the surface reaction CH3C(C)C(CH)(CH3)O_ads → CH3C(C)C(C)(CH3)O_ads + H_ads on single-crystal Ru(0001) was studied in rev-vdW-DF2 (remark: not checked against measurements), where its reaction energy (each species adsorbed separately) equals -0.40 eV. the reaction SiH2F* → SiH2* + F* on Si-terminated IrSi(011) (axes b < a < c) was studied in r2SCAN+rVV10//rev-vdW-DF2 (remark: not checked against measurements), where its reaction energy (each species adsorbed separately) equals -0.37 eV. the reaction Mo(acac)3* + O* → Mo(acac)2* + CH3C(O)2CHC(CH3)O* on Mo(110) (acac: acetylacetonate) was studied in rev-vdW-DF2 (remark: this method puts whole depositions too far uphill), where its reaction energy (each species adsorbed separately) equals 0.22 eV. Within r2SCAN+rVV10//rev-vdW-DF2, the reaction SiCl2CH2CHCH2* → SiClCH2CHCH2* + Cl* on Si-terminated CoSi2(111) (remark: not checked against measurements) is found to have a reaction energy (each species adsorbed separately) of 0.14 eV. The reaction O-H* + O-Mg(C5H5)* → (O)2Mg* + CpH (later ligand exchange; following O-H* + MgCp2 → O-Mg(C5H5)* + CpH; the grafted Mg is bonded to one O and one OH of the surface) on a-InGaZnO4 surface, OH coverage 6.9 nm⁻² (1.16 nm² cell) was studied in rev-vdW-DF2//r2SCAN+rVV10 (remark: not checked against measurements; one patch of a glass that a learned potential made), where its reaction energy (to the separated products, at the best site found) equals 0.25 eV. the reaction CHNH2* → CHNH* + H* on Si-terminated HfSi(210) (axes b < c < a) was studied in rev-vdW-DF2 (remark: not checked against measurements), where its reaction energy (each species adsorbed separately) equals 0.22 eV. Within RPBE//rev-vdW-DF2, the reaction RhO(Cp)* → RhO* + (Cp)* on Rh(211) (remark: this method puts whole depositions too far uphill; a bond is so stretched that an adsorbate may be little more than its pieces) is found to have a reaction energy (each species adsorbed separately) of -0.15 eV. The etch step (*Si)Ge(OH)3 → *Si(OH) + Ge(OH)2(g) (Ge(OH)2 leaving) on Si(111), with one H on each top Si atom (1.15 nm² cell) was studied in ωB97M-V//r2SCAN+rVV10 with a CCSD(T) cluster correction (remark: not checked against measurements), where its reaction energy (to the adsorbed products, before desorption) equals 0.08 eV. Within rev-vdW-DF2//r2SCAN+rVV10, the etch step HF(g) → F (on 1 Ti) + H (on 1 O) (HF splitting its H-F bond, starting over Ti and O) on bare rutile-phase TiO2(110) slab (1.15 nm² cell) (remark: not checked against measurements; sensitive to the slab's thickness) is found to have a reaction energy (from the separated reactants to the product) of -1.48 eV. Within rev-vdW-DF2//r2SCAN+rVV10, the reaction N-H* + HfI4 → N-HfI3* + HI on a-Si3N4 surface bearing 4.3 NH2 groups and 4.3 NH groups per nm² (1.16 nm² cell) (remark: not checked against measurements; its edge-sharing tetrahedra may be unusually reactive; one patch of a glass that a learned potential made; other bonds change too; the adsorbed by-product has given its proton to another atom; the slab has a lower form) is found to have a reaction energy (from the separated reactants to the adsorbed products) of -1.75 eV and a desorption energy of the gaseous product of 0.91 eV. Within HSE06-D3(BJ)//r2SCAN+rVV10, the reaction OH* + EtOH → OEt* + H2O (EtOH = ethanol) on amorphous MoO3 with 4.1 OH per nm² (a model of molybdenum's native oxide) (1.46 nm² cell) (remark: not checked against measurements; one patch of a glass that a learned potential made) is found to have a reaction energy (from the separated reactants to the separated products) of -0.22 eV. The reaction Hf(NMe2)4 → HfC8H24N4(H)* (in which the surface's O-H bond parts, with what it took from the surface in brackets; Hf(NMe2)4 = tetrakis(dimethylamido)hafnium) at a full inhibitor layer of trimethoxy(propyl)silane (bound by Si(nPr)(OMe)3 + H* → SiC5H13O2* + CH4O; 2.5 per nm²) on amorphous HfO2 with 6.7×10¹⁴ OH/cm² (1.19 nm² cell) was studied in optB88-vdW//r2SCAN+rVV10 (remark: not checked against measurements; one patch of a glass that a learned potential made), where its reaction energy (from the separated reactants to the adsorbed products) equals -0.28 eV. Within r2SCAN+rVV10//rev-vdW-DF2, H2* dissociation to 2 H* on Cu(111) (remark: not checked against measurements) is found to have a reaction energy (each species adsorbed separately) of -0.67 eV. Within optB88-vdW//rev-vdW-DF2, the reaction NH* + O* → OH* + N* on Ru/Si-terminated CsCl-type RuSi(110) (remark: not checked against measurements) is found to have a reaction energy (each species adsorbed separately) of 0.55 eV. Within rev-vdW-DF2, the reaction Ir(C2H4)2(Cp)* + O* → Ir(cyclo[CCHCHCHCH])(C2H4)2* + OH* on Ir(211) (remark: this method puts whole depositions too far uphill) is found to have a reaction energy (each species adsorbed separately) of -1.69 eV. The reaction N-H* + MoO2Br2 → N-MoO2Br* + HBr on AlN(0001) surface terminated by NH2 on three quarters of the top Al and by NH3 on the remaining quarter (1.00 nm² cell) was studied in rev-vdW-DF2//r2SCAN+rVV10 (remark: not checked against measurements; the adsorbed by-product has given its proton to another atom; the polar slab has an unscreened field), where its reaction energy (from the separated reactants to the adsorbed products) equals -0.25 eV and its desorption energy of the gaseous product equals 0.60 eV. Within r2SCAN+rVV10//rev-vdW-DF2, CH2OH(ads) → HCHO(ads) + H(ads) on Al-terminated Al3Ti(110) (remark: not checked against measurements) is found to have a reaction energy (each species adsorbed separately) of -0.32 eV. Within rev-vdW-DF2, Al(N(CH3)2)(Me-amd) dissociation to Al(N(CH3)2) + Me-amd on NiAl(110) (Al/Ni-terminated, all species adsorbed) (Me-amd: N,N'-dimethylacetamidinate) (remark: this method puts whole depositions too far uphill) is found to have a reaction energy (each species adsorbed separately) of 0.95 eV. SiHN(CH3)2(ads) → N(CH3)2(ads) + SiH(ads) on NiSi2(111) with Si termination was studied in rev-vdW-DF2 (remark: not checked against measurements), where its reaction energy (each species adsorbed separately) equals 0.04 eV. the surface reaction Si2H6(ads) → SiH3SiH2(ads) + H(ads) on ScSi(010) with mixed Sc/Si termination (c < a < b) was studied in RPBE//rev-vdW-DF2 (remark: not checked against measurements), where its reaction energy (each species adsorbed separately) equals -0.38 eV. The reaction PH3(g) → PH2* + H* (dissociative adsorption; PH2 goes to the Ge atom and H to the P atom) at the two atoms of one dimer (bare Ge and bare P) on clean Ge(001)-2×1 (2.56 nm² cell) was studied in rev-vdW-DF2//r2SCAN+rVV10 (remark: not checked against measurements), where its reaction energy (from the separated reactants to the product) equals -1.10 eV. Within PBE0-D3(BJ) on r2SCAN+rVV10 geometries, the reaction Si-N + HF → Si-F + H-N of one molecule with one Si-N bond in amorphous Hf2Si2O5N2 (at one 1.69 Å bond picked for a low transition state, with the attacked Si bonded to 3 O and 1 N, and the leaving N to 1 Si and 3 Hf at angles of 95°, 97° and 138° to the bond) (remark: the same calculation in r2SCAN+rVV10 missed its lab check on reaction energies; a learned potential made the glass; other bonds change too; the search is unsure in glasses with a metal; the molecule falls apart with no barrier; the attacked bond doesn't fully break) is found to have a reaction energy (from the free gas and the empty glass, negative if favourable) of -0.88 eV. Within rev-vdW-DF2 on r2SCAN+rVV10 geometries, the reaction Si-C + H2 → Si-H + H-C of one molecule with one Si-C bond in hydrogenated amorphous silicon carbide (SiC:H) with 42% H (modelled as Si40C44H60) (at one 2.1 Å bond picked for a low product, with the attacked Si bonded to 4 C, and the leaving C to 4 Si at angles of 98°, 109° and 128° to the bond) (remark: the same calculation in r2SCAN+rVV10 missed its lab check on reaction energies; the glass is a bond-switching model) is found to have a reaction energy (from the free gas and the empty glass, negative if favourable) of -0.65 eV. Within r2SCAN+rVV10, the etch step *WOF3 + *F → WOF4(g) (the W is an adatom, and takes F from the terrace) on W(110) with 3.5 F per nm² on its terrace (1.13 nm² cell) (remark: not checked against measurements) is found to have a reaction energy (to the separated products) of 4.26 eV, a reaction energy (to the adsorbed products, before desorption) of 0.72 eV and a desorption energy of the gaseous product of 3.54 eV. The reaction Si-O + H2O → Si-OH + H-O of one molecule with one Si-O bond in organosilicate glass (SiCOH) with CH3/Si = 1 (Si22C22O33H66 model) (mean over 3 typical bonds) was studied in PBE0-D3(BJ) on r2SCAN+rVV10 geometries (remark: the same calculation in r2SCAN+rVV10 missed its lab check on reaction energies; the glass is a bond-switching model), where its reaction energy (from the free gas and the empty glass, negative if favourable) equals 0.04 eV. The reaction OH* + PhPO3H2 → C6H6O3P* + H2O (PhPO3H2 = phenylphosphonic acid) on methylated amorphous SiO2 (a model of SiOCH), with 2.8 Si-CH3 and 1.4 OH per nm² (1.45 nm² cell) was studied in optB88-vdW//r2SCAN+rVV10 (remark: not checked against measurements; one patch of a glass that a learned potential made; the slab may have a lower form), where its reaction energy (from the separated reactants to the separated products) equals -0.71 eV. the CH3OH* → CH3* + OH* step on the Ni-terminated (100) facet of δ-Ni2Si, indexed with b < a < c was studied in optB88-vdW//rev-vdW-DF2 (remark: not checked against measurements), where its reaction energy (each species adsorbed separately) equals -0.68 eV. the ε-TaN(10-11) surface reaction NH3(ad) + O(ad) → NH2(ad) + OH(ad) (N termination) was studied in rev-vdW-DF2 (remark: not checked against measurements), where its reaction energy (each species adsorbed separately) equals -0.12 eV. Ti(NH3)I2* dissociation to Ti(NH3)I* + I* on the TiN(100) surface exposing both N and Ti was studied in optB88-vdW//rev-vdW-DF2 (remark: this method puts whole depositions too far uphill), where its reaction energy (each species adsorbed separately) equals 0.83 eV. Within HSE06-D3(BJ)//r2SCAN+rVV10, the reaction BH3(g) + H* → BH2* + H2(g) (exchange with a surface group; the two bonds swap partners) at a surface Ge atom on H-covered Ge(110) (1.36 nm² cell) (remark: not checked against measurements) is found to have a reaction energy (from the separated reactants to the separated products) of -0.06 eV. Within rev-vdW-DF2, C2H6* dissociation to C2H5* + H* on the Ti5Si3(0001) surface exposing both Si and Ti (remark: not checked against measurements; the program warned about an electronic state) is found to have a reaction energy (each species adsorbed separately) of -1.90 eV. Within RPBE//rev-vdW-DF2, the MoCl4 + SiCl3 → MoCl3 + SiCl4 reaction with all species adsorbed on the Si-terminated (112) surface of the tetragonal phase of MoSi2 (remark: this method puts whole depositions too far uphill) is found to have a reaction energy (each species adsorbed separately) of -0.93 eV.